Task: estimate the PBE result for Ba2HfPbO6 in P4/mmm, no. 123 (uniaxially strained by +3% along [100]).
Answer: strain-induced change in total energy 8.523 meV/atom and uniaxial stress σ (positive in tension) 5.744 GPa

Task: estimate the PBE result for Sn2Si5C2Ge5 in R3m, no. 160 (uniaxial ε_[0001] = +2%, ε⊥ = 0).
Answer: density of electronic states g(E) within roughly 0.4 eV on either side of the Fermi level 0.130 states/eV per atom, strain-induced change in total energy 4.376 meV/atom and uniaxial stress σ (positive in tension) 3.427 GPa

Q: What does PBEsol give for SnGe5N8 in Pm, no. 6 (biaxially strained by +1.2% in the (001) plane)?
A: The effective mass of electrons is 0.21 m0.

Task: estimate the PBEsol result for Zn2Si in Fd-3m.
Answer: density of electronic states g(E) within roughly 0.2 eV on either side of the Fermi level 0.384 states/eV per atom